{"formula": "Ni4GeSi3", "sg": "Cmc21", "xc": "PBEsol", "density of states within about 0.4 eV of the Fermi level [states/eV per atom]": 0.276}